Computed values

Cd<sub>3</sub>PI<sub>2</sub>Br (Pm) by r2SCAN+rVV10 → elastic stiffness constant C<sub>11</sub> 44.4 GPa, elastic stiffness constant C<sub>12</sub> 15.0 GPa, elastic stiffness constant C<sub>13</sub> 10.3 GPa, elastic stiffness constant C<sub>22</sub> 45.7 GPa, elastic stiffness constant C<sub>23</sub> 17.2 GPa, elastic stiffness constant C<sub>33</sub> 27.8 GPa
C12H12NO2P (P21) by r2SCAN+rVV10 → elastic stiffness constant C<sub>46</sub> 0.3 GPa
La<sub>2</sub>ZnPdO<sub>6</sub> (R-3) by r2SCAN meta-GGA → elastic stiffness constant C<sub>15</sub> 13.9 GPa
TiGe<sub>2</sub>O<sub>6</sub> (C2/c) by r2SCAN meta-GGA → elastic stiffness constant C<sub>11</sub> 165 GPa, elastic stiffness constant C<sub>12</sub> 64.8 GPa, elastic stiffness constant C<sub>13</sub> 61.8 GPa, elastic stiffness constant C<sub>22</sub> 156 GPa, elastic stiffness constant C<sub>23</sub> 59.1 GPa, elastic stiffness constant C<sub>33</sub> 169 GPa